Crystal & Case & Theory & Length of the new H-N bond in the product [Å] & Length of the new O-Al bond in the product [Å] \\
\hline
(10-10) surface of AlN, otherwise clean & reaction OH* → O* + H* (decomposition of an adsorbed fragment; the group's H moves to a surface N atom that is three or more bonds from its site, and its O atom bonds to a surface Al atom that is two bonds from its site) at two bonded surface atoms (Al-OH and N-H), lateral cell size 1.23 nm² & r²SCAN+rVV10 & 1.02 & 1.79 \\